First-principles data

elementary step CH<sub>3</sub>CNHCH<sub>3</sub>* + * → CH<sub>3</sub>CNHCH<sub>2</sub>* + H* on Ru(0001) by rev-vdW-DF2 => C-H bond length in the transition state (breaking bond) 1.49 Å, imaginary frequency of the transition state (magnitude, rigid slab) 973 cm^-1, transition-state net Bader charge of the adsorbate -0.41 e, ΔE<sub>ZPE</sub>‡ for the forward reaction -0.17 eV